formula & space group & functional & remark & volume per atom [Å3/atom] \\
\hline
monoclinic BaSr3Cu2As2O2 & Pm, No. 6 & MACE-MPA-0 (machine-learned potential) & - & 22.4 \\
orthorhombic Ni5Ge & Cmme, No. 67 & MACE-MPA-0 (machine-learned potential) & - & 11.2 \\
Ti2Pt12ZnGa & I4/mmm & SevenNet-l3i5 (machine-learned potential) & - & 15.4 \\
orthorhombic CaO3 & Aea2, No. 41 & HSE06 & - & 12.3 \\
rhombohedral SrIrZnSn & R3m, No. 160 & r2SCAN+SOC & - & 24.1 \\
BaCaAu2Bi2 & C2/m & r2SCAN & - & 29.8 \\
monoclinic Y4ScGa3C4O4 & Pm, No. 6 & r2SCAN & - & 14.1 \\
tetragonal YCu2Si2 & I4/mmm, No. 139 & r2SCAN & - & 15.6 \\
tetragonal CrMoFe8Rh2 & P-4m2, No. 115 & r2SCAN & doubtful & 12.9 \\
Ni5Cu6 & C2/m & r2SCAN & - & 10.9 \\
Ir2B3 & P63/mmc & PET-OMat-S (machine-learned potential) & - & 10.1 \\
Ti3Ru2Pt & P4/mmm & PET-OMat-S (machine-learned potential) & - & 15.0 \\